First-principles data

BaSrAl4Te4Se4 (C222) by MACE-MPA-0 (machine-learned potential) (remark: without LO-TO splitting) → maximum zone-center phonon frequency (no LO-TO splitting) 374 cm-1
TiFe3PtNi (Pm), fixed MnFe3PtNi cell by LAK (remark: doubtful) → magnetic moment 1.19 μ_B/atom